Formula, Case, Theory, Remark, "Eb(F) referenced to F interstitial 4.8 Å inside a-SiO2, bound > 0, EF = EV of a-HfO2 [eV]", "Binding energy relative to interstitial F 4.8 Å into amorphous SiO2, bound positive, midgap Fermi level of amorphous HfO2 [eV]", "EB, positive when bound, relative to interstitial F 4.8 Å deep in amorphous SiO2, EF = E_CBM of amorphous HfO2 [eV]"
oxygen vacancy with incorporated fluorine near the interface between amorphous HfO2 and the amorphous SiO2 beneath it, 5.5 Å from interface 1 on the amorphous SiO2 side, r2SCAN, one site in one model; not checked against measurements, 4.83, 1.63, -0.54